* amorphous indium zinc oxide with an atomic In:Zn ratio of 2:1, In atom (with a share of the trapped electrons; neighbours O at 2.20, 2.26, 2.30 and 2.53 Å; nearest metal Zn at 2.80 Å; 2.45 Å from the defect) at interstitial H (charge -1; as a hydroxyl; nearest metals In at 2.4 Å, In at 2.7 Å, In at 2.7 Å, In at 2.8 Å and Zn at 2.8 Å): LAK ΔSCF on r²SCAN geometries (remark: not checked against measurements; a learned potential made the glass; the structure isn't a minimum in HSE06; it may ionize in a larger cell; metals trap two of the electrons, and in HSE06 such forms are almost never as stable as charge +1; without the cell's charged background, about 0.2 eV higher per unit of positive charge) XPS chemical shift ΔEb of the In 3d level relative to its mean in the defect-free film -0.02 eV
* amorphous indium zinc oxide with an atomic In:Zn ratio of 5:1, In atom (neighbours O at 2.03, 2.12 and 2.19 Å; H at 1.78 Å; nearest metal Zn at 3.30 Å; 1.78 Å from the defect) at an O vacancy holding one H (charge +1; as H on metal; the missing O was bonded to 4 In; nearest metals In at 2.0 Å, In at 2.4 Å, In at 2.5 Å, In at 2.7 Å and Zn at 3.1 Å): HSE06 ΔSCF on r²SCAN geometries (remark: not checked against measurements; a learned potential made the glass; without the cell's charged background, about 0.2 eV higher per unit of positive charge) XPS chemical shift ΔEb of the In 3d level relative to its mean in the defect-free film 0.48 eV
* amorphous indium gallium oxide with an atomic In:Ga ratio of 2:1, In atom (neighbours O at 2.07, 2.11, 2.30, 2.30 and 2.55 Å; H at 1.76 Å; nearest metal In at 3.03 Å; 1.76 Å from the defect) at an O vacancy holding one H (charge -1; as H on metal; the missing O was bonded to 2 In and 1 Ga; nearest metals In at 1.6 Å, Ga at 1.8 Å, In at 2.2 Å, In at 3.5 Å and In at 3.5 Å): LAK ΔSCF on r²SCAN geometries (remark: not checked against measurements; a learned potential made the glass; it may ionize in a larger cell; metals trap two of the electrons, and in HSE06 such forms are almost never as stable as charge +1; without the cell's charged background, about 0.2 eV higher per unit of positive charge) XPS chemical shift ΔEb of the In 3d level relative to its mean in the defect-free film -0.07 eV
* a-InGaZnO (In:Ga:Zn = 10:1:1), In atom (neighbours O at 2.08, 2.10, 2.17, 2.18, 2.26 and 2.27 Å; nearest metal Zn at 3.01 Å; 2.6 Å from the defect) at interstitial H (charge +1; as a hydroxyl; nearest metals In at 2.6 Å, In at 2.6 Å, Zn at 2.7 Å, In at 2.8 Å and In at 3.3 Å): r²SCAN ΔSCF (remark: not checked against measurements; a learned potential made the glass; without the cell's charged background, about 0.2 eV higher per unit of positive charge) XPS chemical shift ΔEb of the In 3d level relative to its mean in the defect-free film -0.25 eV
* amorphous indium gallium oxide with an atomic In:Ga ratio of 3:1, In atom (with a share of the trapped electrons; neighbours O at 2.15, 2.23 and 2.44 Å; H at 1.99 Å; nearest metal In at 2.95 Å; 1.55 Å from the defect) at an O vacancy with one H 2.6 Å away (charge -1; as H on metal; the missing O was bonded to 3 In; the metals nearest to the vacant site are In at 1.6 Å, In at 2.2 Å, In at 2.5 Å, In at 2.8 Å and Ga at 3.0 Å): HSE06 ΔSCF on r²SCAN geometries (remark: not checked against measurements; a learned potential made the glass; it may ionize in a larger cell; metals trap two of the electrons, and in HSE06 such forms are almost never as stable as charge +1; without the cell's charged background, about 0.2 eV higher per unit of positive charge) XPS chemical shift ΔEb of the In 3d level relative to its mean in the defect-free film -0.17 eV
* amorphous InGaZn4O7 capped with amorphous HfO2, In atom (bonded to 4 O at 2.02 to 2.11 Å; 2.4 Å from the defect's centre; 3.8 Å into the amorphous InGaZn4O7 from the interface) at an O vacancy (charge +2; 5.5 Å into the amorphous InGaZn4O7 from the interface) in a stack: HSE06 ΔSCF (remark: atoms' shifts narrowly missed their lab check; one small model of the interface; includes a wider rearrangement of the stack) In 3d core-level shift relative to the same atom in the defect-free structure 0.60 eV
* a-InGaZnO (In:Ga:Zn = 2:1:3), In atom (with a share of the trapped electrons; neighbours O at 2.23, 2.25, 2.32 and 2.40 Å; nearest metal Zn at 2.98 Å; 1.75 Å from the defect) at an O vacancy holding one H (charge -1; as H on metal; the missing O was bonded to 2 In and 2 Zn; nearest metals Zn at 1.5 Å, In at 1.7 Å, Zn at 2.1 Å, In at 2.5 Å and In at 3.5 Å): HSE06 ΔSCF on r²SCAN geometries (remark: not checked against measurements; a learned potential made the glass; it may ionize in a larger cell; metals trap two of the electrons, and in HSE06 such forms are almost never as stable as charge +1; without the cell's charged background, about 0.2 eV higher per unit of positive charge) XPS chemical shift ΔEb of the In 3d level relative to its mean in the defect-free film -0.57 eV
* a-InGaZnO (In:Ga:Zn = 5:1:3), In atom (with a share of the trapped electrons; neighbours O at 2.09, 2.09, 2.29 and 2.30 Å; nearest metal In at 2.84 Å; 2.01 Å from the defect) at an O vacancy holding one H (charge -1; as H on metal; the missing O was bonded to 2 In and 2 Zn; nearest metals In at 1.6 Å, In at 2.0 Å, Zn at 2.1 Å, Zn at 3.2 Å and Zn at 3.5 Å): HSE06 ΔSCF on r²SCAN geometries (remark: not checked against measurements; a learned potential made the glass; metals trap two of the electrons, and in HSE06 such forms are almost never as stable as charge +1; without the cell's charged background, about 0.2 eV higher per unit of positive charge) XPS chemical shift ΔEb of the In 3d level relative to its mean in the defect-free film -0.54 eV